Task: estimate the HSE06 ΔSCF on r2SCAN+rVV10 geometries result for an In atom (bonded to 3 N, and to 2 O of the surface) of intact adsorbed In(NMe2)3 on bare amorphous InGaZnO4 (coverage 0.86 per nm²) (remark: its lab check passed, but had no case like this; one small patch, and a learned potential made the glass).
Answer: core-level In 3d5/2 binding-energy shift (relative to the substrate's own line) 0.33 eV

Task: estimate the r2SCAN+rVV10 result for the reaction Si-O + NH3 → Si-NH2 + H-O of one molecule with one Si-O bond in bond-switch-generated a-SiO2 of normal density (one typical scissile bond of 1.61 Å in the bare host, first coordination shell of the Si to be attacked: 4 O, of the leaving O: 2 Si subtending 132°) (remark: the glass is a bond-switching model).
Answer: Bader charge of the attacked Si 3.27 e and Bader charge of the leaving O -1.64 e